[r2SCAN+U] Bi3Mn2Sb3O14 (01-12) (space group R-3m, #166), top layer half a plane of Bi2Sb2, then O: shift of the outer Bi atoms toward the vacuum, relative to the slab midplane = -0.43 Å, shift of the outer Sb atoms toward the vacuum, relative to the slab midplane = -0.24 Å
[DD-RSH-CAM] Ba6Te3SeS2 (space group C2/m), Se vacancy (remark: further charges may be stable): (+2/+1) level relative to the valence band maximum = 1.48 eV, (+2/+1) level's depth below the conduction band minimum = 1.40 eV, (+1/0) level relative to the valence band maximum = 2.55 eV, (+1/0) level's depth below the conduction band minimum = 0.33 eV
[HSE06 hybrid DFT] CaTiTeO6 (space group P312), (11-20) surface, ending in 2 O over O, from the bulk band edges: conduction band minimum below the vacuum level = 4.49 eV
[r2SCAN meta-GGA] Ti0.5V0.5Al3 (space group I4/mmm, #139), chemically disordered alloy: atomic volume = 15.0 A^3/atom
[r2SCAN meta-GGA] Al1.75Co0.25O3 (space group R-3c, #167), chemically disordered alloy: heat of mixing = 10.7 meV per atom, symmetric Margules parameter W = 0.244 eV per shared site, density = 4.30 g/cc, relative volume deviation from Vegard's law = 0.2 %
[r2SCAN meta-GGA] ScTi2N (110) (space group Cmmm, #65), top layer half a plane of Sc, then Ti: work function φ = 3.62 eV
[PBE0] IGZO (space group P2/m, #10), nitrogen–nitrogen defect pair (N_O–N_O), ordered alloy phase (remark: N_O–N_O(+4) can rearrange into a lower defect; N_O–N_O(+4) may not be converged; N_O(+4) may not be converged): complex binding energy (N_O^× + N_O^•••• → (N_O–N_O)^••••, > 0 is attractive) = 3.25 eV
[HSE06 hybrid DFT] wolframite-type magnesium molybdate, native molybdenum interstitial (Mo_i) (remark: further charges may be stable): (+2/+1) level relative to the valence band maximum = 2.70 eV, (+2/+1) level's depth below the conduction band minimum = 1.25 eV, (+1/0) level relative to the valence band maximum = 3.03 eV, (+1/0) level's depth below the conduction band minimum = 0.92 eV
[r2SCAN meta-GGA] C15 GdAl2 (100), top layer Gd, then 2 Al: work function φ = 2.64 eV
[HSE06 hybrid DFT] LaY3Se6 (100) (space group P2_1/m, #11), top layer Se, then Y, Se and Se, from the bulk band edges: conduction band minimum below the vacuum level = 3.95 eV
[r2SCAN+rVV10 with HSE06 band edges] Ba3As14 (space group P2_1/c, #14), tin-on-arsenic substitution (Sn_As), Wyckoff 4e, x = 0.34, y = 0.72, z = 0.72 (remark: further charges may be stable): (0/-1) level relative to the valence band maximum = 0.38 eV, (0/-1) level's depth below the conduction band minimum = 1.38 eV
[r2SCAN meta-GGA] V4Zn5 (101) (space group I4/mmm, #139), top layer V2Zn, then VZn2: work function φ = 3.81 eV
[r2SCAN with HSE06 band edges] Li4SrP2 (space group R-3m), Na on Sr's site, in the growth that favours it most: formation energy with the Fermi level at midgap = 0.18 eV
[r2SCAN with HSE06 band edges] Ga2GeSe (space group I-42d, #122), magnesium-on-gallium substitution (Mg_Ga): unpaired electron count at charge 0 = 1, unpaired electron count at charge -1 = 0.00
[r2SCAN meta-GGA] disilicon dinitride oxide (space group Cmc2_1, #36), phosphorus–phosphorus defect pair (P_Si–P_Si) (remark: some electrons of P_Si–P_Si(-4) may be the host's own; P_Si–P_Si(-4) may not be converged; some electrons of P_Si(-3) may be the host's own): complex binding energy (P_Si′′′ + P_Si′ → (P_Si–P_Si)′′′′, > 0 is attractive) = -0.35 eV
[r2SCAN meta-GGA] YZn12 (101) (space group I4/mmm, #139), top layer Zn, then 4 Zn: work function φ = 4.43 eV